Computed values

LiBSe2 (space group I-42d), -1.5% [001] uniaxial strain, lateral dimensions fixed; MS0; photon energy at which the absorption coefficient reaches 10 μm⁻¹: 4.491 eV; reflectance at 589 nm: 18.43 %; index of refraction n for 589 nm light: 2.505; 589 nm extinction coefficient: 0.000; index of refraction n for 193 nm light: 3.014; 193 nm extinction coefficient: 2.100
SiGe (space group P-4m2), +1.5% (100) biaxial strain; SCAN; photon energy at which the absorption coefficient reaches 10 μm⁻¹: 2.088 eV; reflectance at 589 nm: 43.86 %; index of refraction n for 589 nm light: 4.867; 589 nm extinction coefficient: 0.505; index of refraction n for 193 nm light: 0.936; 193 nm extinction coefficient: 2.735
NaLi2AcP2 (space group P-3m1), -1.6% axial strain in the [0001] direction; HSE12; photon energy at which the absorption coefficient reaches 10 μm⁻¹: 2.334 eV; reflectance at 589 nm: 30.00 %; index of refraction n for 589 nm light: 3.420; 589 nm extinction coefficient: 0.074; index of refraction n for 193 nm light: 2.213; 193 nm extinction coefficient: 2.384
Ga3AlSe3S (space group P3m1); HSE06+D3(BJ); photon energy at which the absorption coefficient reaches 10 μm⁻¹: 3.620 eV; reflectance at 589 nm: 21.66 %; index of refraction n for 589 nm light: 2.741; 589 nm extinction coefficient: 0.001; index of refraction n for 193 nm light: 2.417; 193 nm extinction coefficient: 2.349
wurtzstannite copper zinc silicon selenide, at a pressure of 2 GPa; MS-PBEl; photon energy at which the absorption coefficient reaches 10 μm⁻¹: 2.528 eV; reflectance at 589 nm: 28.25 %; index of refraction n for 589 nm light: 3.250; 589 nm extinction coefficient: 0.237; index of refraction n for 193 nm light: 2.220; 193 nm extinction coefficient: 2.092
magnesium pyroarsenate (Mg2As2O7) (space group C2/m), fixed Mg2Ta2O7 cell; DD-r²SCANH; photon energy at which the absorption coefficient reaches 10 μm⁻¹: 7.203 eV; reflectance at 589 nm: 5.657 %; index of refraction n for 589 nm light: 1.624; 589 nm extinction coefficient: 0.000; index of refraction n for 193 nm light: 1.847; 193 nm extinction coefficient: 0.045
Ca3N2 (space group P63/mmc); evGW@r²SCAN; photon energy at which the absorption coefficient reaches 10 μm⁻¹: 3.044 eV; reflectance at 589 nm: 17.16 %; index of refraction n for 589 nm light: 2.414; 589 nm extinction coefficient: 0.000; index of refraction n for 193 nm light: 1.601; 193 nm extinction coefficient: 0.734
ScAl6GaN8 (space group P3m1), +3.6% axial strain in the [0001] direction; MN15-L; photon energy at which the absorption coefficient reaches 10 μm⁻¹: 4.227 eV; reflectance at 589 nm: 14.18 %; index of refraction n for 589 nm light: 2.208; 589 nm extinction coefficient: 0.000; index of refraction n for 193 nm light: 2.572; 193 nm extinction coefficient: 0.760